| Compound | Symmetry | System | Method | Remark | Result |
|---|---|---|---|---|---|
| tetragonal WCo₂Pt | No. 119 | (100) facet, 9.1 Å film | PBEsol | - | surface formation energy 3.26 J/m^2 |
| monoclinic Pt₂SSe₃ | No. 6 | 2D sheet, 1 layer | rVV10 | doubtful | ionization potential (IP) 6.01 eV |
| tetragonal HfPt₆Cu | No. 123 | neutral Pt-on-Cu antisite (PtCu), 32-atom cell, from the pure elements | PET-MAD-S 1.6 (machine-learned potential) | - | energy of formation 0.90 eV |
| hexagonal MnPtAl | No. 194 | - | PBEsol | - | average volume per atom 14.1 A^3/atom |
| triclinic InSe₃ | No. 1 | 2D sheet, 1 layer | PET-OMat-S+D3(BJ) (machine-learned potential) | - | cleavage energy Ecl 0.34 J/m^2 |
| rhombohedral AlIn₃Ge₄O₁₄ | No. 166 | - | TM | doubtful: the cell and its end members may not have kept one structure | energy of mixing ΔE_mix (reference states: In₂Ge₂O₇ and Al₂Ge₂O₇, both in space group Fd3̄m) -6.441 meV/atom |
| trigonal Cs₂LiMnH₆ | No. 164 | - | PBEsol | - | G_Hill 10.57 GPa; Hill Young's modulus EH 26.51 GPa; elastic modulus C11 35.28 GPa; elastic modulus C12 13.88 GPa |
| La2Ni3Pd4 | Fmmm | - | r2SCAN | - | theoretical energy band gap 0.00 eV |